The etch step (*O)3SiCl + H2O(g) → (*O)2SiCl(OH) + *OH (H2O breaking the Si-O back bond) on hydroxylated α-cristobalite SiO₂(101) (4.9 OH/nm², single silanols) (1.63 nm² surface cell) was studied in r²SCAN+rVV10, where its shift in the cell's outward dipole moment in the adsorbed-product state, referenced to the surface before the step equals 0.30 e Å.

The etch step (*Si)2(*SiH)SiH + HCl(g) → (*Si)(*SiH)SiHCl + *SiH (HCl breaking the Si-Si back bond; biaxially strained by -2%) on dimerized Si(100)-(2×1) with one terminal Si-H bond per dimer atom (1.14 nm² surface cell) was studied in r²SCAN+rVV10, where its change in supercell dipole along the outward surface normal, from the pre-reaction surface to the post-reaction surface free of gaseous products equals -0.14 e Å.